DFT results

Task: estimate the DFT (r2SCAN) result for HfZrMo4O16 (C2) (+1% biaxial strain in the (001) plane).
Answer: longest center-to-vertex distance in the Hf coordination polyhedron 2.316 angstrom and perpendicular strain ε_⊥ along the (001) normal -0.724 %